tetragonal SiAl<sub>7</sub> in P4/mmm, No. 123, neutral Al on the Si site (Al<sub>Si</sub>), 32-atom supercell, Si-rich conditions by PET-MAD-S 1.6 (machine-learned potential) => ΔE<sub>f</sub> -0.71 eV
orthorhombic PbAu<sub>2</sub>P<sub>2</sub> in Cmcm, No. 63, neutral P on the Au site (P<sub>Au</sub>) (3-fold site), relative to the pure elements, supercell of 30 atoms by SCAN (remark: doubtful: it includes the strain energy of another functional's geometry) => ΔE<sub>f</sub> 1.39 eV
monoclinic PdPtSi<sub>2</sub> in P2<sub>1</sub>/m, No. 11, neutral vacancy on the Pd sublattice (V<sub>Pd</sub>), relative to the pure elements, supercell of 32 atoms by rev-vdW-DF2 => ΔE<sub>f</sub> 1.65 eV
rhombohedral GaSc<sub>2</sub>YN<sub>4</sub> in R3m, No. 160, neutral Y on the Ga site (Y<sub>Ga</sub>), relative to the pure elements, supercell of 32 atoms by GGA-PBE => ΔE<sub>f</sub> -2.58 eV
rhombohedral Al<sub>2</sub>CTe in R3m, No. 160, neutral vacancy on the C sublattice (V<sub>C</sub>), relative to the pure elements, supercell of 28 atoms by PBE+D3(BJ) (remark: doubtful) => ΔE<sub>f</sub> 0.93 eV
monoclinic ordered Sc<sub>0.5</sub>In<sub>0.5</sub>N in P2/m, No. 10, neutral vacancy on the N sublattice (V<sub>N</sub>) (site 4 of 4), relative to the pure elements, supercell of 24 atoms by GGA-PBEsol => ΔE<sub>f</sub> 2.02 eV
trigonal lanthanum sesquioxide in P-3m1, No. 164, neutral vacancy on the O sublattice (V<sub>O</sub>) (4-fold site), -1% biaxial (0001) strain, 30-atom supercell, La-rich conditions by GGA-PBE (remark: doubtful: it includes the strain energy of another functional's geometry) => ΔE<sub>f</sub> 0.77 eV
In5NP2As2 in Cm, neutral In-on-As antisite (site 2 of 2), 30-atom cell, from the pure elements by GGA-PBE (remark: doubtful: it includes the strain energy of another functional's geometry) => ΔE<sub>f</sub> 2.00 eV
SnSi3O8 in Cmmm, neutral O vacancy (next to 3 Si), 24-atom cell, from the pure elements by GGA-PBE (remark: doubtful: it includes the strain energy of another functional's geometry) => ΔE<sub>f</sub> 5.89 eV
orthorhombic TaAsO<sub>5</sub> in Pnma, No. 62, neutral vacancy on the O sublattice (V<sub>O</sub>) (site 1 of 4), relative to the pure elements, supercell of 28 atoms by SevenNet-0 (machine-learned potential) => ΔE<sub>f</sub> 2.35 eV
rhombohedral Sn<sub>2</sub>ZnCdO<sub>6</sub> in R3, No. 146, neutral vacancy on the Cd sublattice (V<sub>Cd</sub>), relative to the pure elements, supercell of 40 atoms by r2SCAN meta-GGA => ΔE<sub>f</sub> 6.47 eV
rock-salt ZrN in Fm-3m, neutral Zr vacancy, 32-atom cell, N-rich by GGA-PBE (remark: doubtful) => ΔE<sub>f</sub> -0.54 eV
rhombohedral TaTiCN in R3m, No. 160, neutral vacancy on the Ta sublattice (V<sub>Ta</sub>), relative to the pure elements, supercell of 28 atoms by PET-OMAD-S (machine-learned potential) => ΔE<sub>f</sub> 3.53 eV
monoclinic TiZrN<sub>2</sub>O in Cc, No. 9, neutral Ti on the Zr site (Ti<sub>Zr</sub>), relative to the pure elements, supercell of 30 atoms by GGA-PBEsol (remark: doubtful: it includes the strain energy of another functional's geometry) => ΔE<sub>f</sub> 1.21 eV
orthorhombic ordered W<sub>0.75</sub>Mo<sub>0.25</sub> in Cmmm, No. 65, neutral vacancy on the Mo sublattice (V<sub>Mo</sub>), 36-atom supercell, W-rich conditions by PET-OMAD-S (machine-learned potential) => ΔE<sub>f</sub> 3.36 eV
Tl3ClBr2 in P-6m2, neutral H interstitial, under -2.4% of biaxial strain in the (0001) plane (on the ordered crystal's own axes), 24-atom cell, from the pure elements by GGA-PBE => ΔE<sub>f</sub> 1.98 eV